According to PBEsol, an Ag dopant on a Ru site (Ag_Ru) (site 1 of 9) in trigonal Ru9Ir7 (P3m1) (dopant: Ag, 3.7%) has a mean density of states in a window of roughly ±0.4 eV centred on E_F of 0.933 states/eV per atom.
At the r²SCAN+rVV10 level, a neutral S-site vacancy (V_S) (site 2 of 3) in monoclinic NbW3S3Se5 (Pm) (24-atom simulation cell) shows a mean density of states in a window of roughly ±0.4 eV centred on E_F of 0.297 states/eV per atom.
According to r2SCAN, NpB12 (Fm-3m) has a mean density of states in a window of roughly ±0.4 eV centred on E_F of 0.326 states/eV per atom, a DOS spin polarization near E_F of 66.92 % and a max. atomic spin moment m_s of 3.176 μB.
At the OFR2 level, a Ga dopant on an Al site (Ga_Al) in tetragonal HfRhPtAl (I-4m2) (1 out of 8) shows a mean density of states in a window of roughly ±0.4 eV centred on E_F of 0.314 states/eV per atom.
According to r²SCAN+SOC, neutral Nb on the Ru site (Nb_Ru) in tetragonal NbRuPt2 (P4/mmm) (32-atom simulation cell) has a mean density of states in a window of roughly ±0.4 eV centred on E_F of 0.597 states/eV per atom.
At the PBEsol level, neutral Ag on the Sn site (Ag_Sn) in monoclinic Ag2SnSb (P21/m) (32-atom simulation cell) shows a mean density of states in a window of roughly ±0.4 eV centred on E_F of 0.376 states/eV per atom.
At the BEEF-vdW level, a Zn dopant on a Ni site (Zn_Ni) (next to 1 Cr and 11 Ni) in tetragonal CrNi8 (I4/mmm) (1 out of 24) shows a mean density of states in a window of roughly ±0.4 eV centred on E_F of 1.502 states/eV per atom, a DOS spin polarization near E_F of -4.70 % and a max. atomic spin moment m_s of 0.940 μB.
At the vdW-DF3-opt2 level, a neutral Sc-site vacancy (V_Sc) (next to 2 O, 1 P and 3 S) in triclinic Sc6P2S3O (P-1) (36-atom simulation cell) shows a mean density of states in a window of roughly ±0.4 eV centred on E_F of 0.369 states/eV per atom.
According to HSE06, Zr substituting for Sc (6-fold site) in Sc3Cu4Ge4 (C2/m) (1 in 9) has a mean density of states in a window of roughly ±0.4 eV centred on E_F of 0.175 states/eV per atom.
At the r2SCAN level, monoclinic Y8FeSb3TeSe3 (C2/m) shows a mean density of states in a window of roughly ±0.4 eV centred on E_F of 0.497 states/eV per atom and a formation energy referenced to the R-3m phases of Y8FeSb3Te4 and Y8FeSb3Se4 of 22.35 meV per atom.
At the HSE06 level, an Al dopant on a Ni site (Al_Ni) (site 1 of 2) in hexagonal TiNi2 (P63/mmc) (1 out of 24) shows a mean density of states in a window of roughly ±0.4 eV centred on E_F of 0.732 states/eV per atom.
At the r2SCAN level, a neutral In interstitial in La9In3C2 (P-3m1) (28-atom cell) shows a mean density of states in a window of roughly ±0.4 eV centred on E_F of 0.752 states/eV per atom.
At the HSE06 level, an ultrathin sheet of GeSbTe3 shows a mean density of states in a window of roughly ±0.4 eV centred on E_F of 0.423 states/eV per atom.
At the PBEsol level, trigonal HfMoCN (P31m) shows a mean density of states in a window of roughly ±0.4 eV centred on E_F of 0.437 states/eV per atom, a polycrystalline shear modulus in the Voigt-Reuss-Hill approximation of 117.0 GPa, a VRH Young's modulus of 305.7 GPa, a C11 of 387.9 GPa, a C12 of 219.5 GPa and a C13 of 155.7 GPa.
At the WC level, a Si dopant on an Al site (Si_Al) (site 1 of 3) in monoclinic GaAl3N2As2 (Pm) (1 out of 12) shows a mean density of states in a window of roughly ±0.4 eV centred on E_F of 0.092 states/eV per atom.
At the r2SCAN level, a Ti dopant on a Sc site (Ti_Sc) (site 1 of 3) in rhombohedral Sc3MnS6 (R3) (1 out of 9) shows a mean density of states in a window of roughly ±0.4 eV centred on E_F of 0.226 states/eV per atom, a DOS spin polarization near E_F of 98.38 %, a total spin magnetic moment of the cell of 13 μB and a max. atomic spin moment m_s of 4.291 μB.